Simulation summary

When a neutral missing lead atom (v_Pb) (site 4 of 5) in Pb5SnS4Se2 in #1 (36-atom supercell, referenced to the pure elements) is calculated with r2SCAN+SOC (remark: doubtful: it includes the strain energy of another functional's geometry), the formation energy is 1.35 eV.